DFT results

With r²SCAN, we obtain for the Σ3 (55-1)/(117)[1-10] asymmetric tilt grain boundary in fcc Cu (pulled along its normal at 0 K with the lateral lattice held, 53-site bicrystal 2.5 Å across at its narrowest with boundaries 13 Å apart, 450 eV cutoff, strain counted from the clean bicrystal's length, tension positive) an axial stress at an applied strain of 0% of 0.0 GPa, an axial stress at an applied strain of 3% of 5.2 GPa, an axial stress at an applied strain of 6% of 9.2 GPa, an axial stress at an applied strain of 9% of 12.7 GPa, an axial stress at an applied strain of 12% of 13.7 GPa and an axial stress at an applied strain of 13.5% of 14.8 GPa.